DFT results

1. β-Si3N4, V(N)-H(i) complex, charge +2, on the N site with 3 Si at 1.73 Å: r2SCAN meta-GGA (remark: such values missed their lab check) initial-state chemical shift of the nitrogen 1s binding energy, referenced to the perfect lattice, for the atom with the higher value of 2 distinct kinds lying 3.0 Å from the centre of the defect 1.84 eV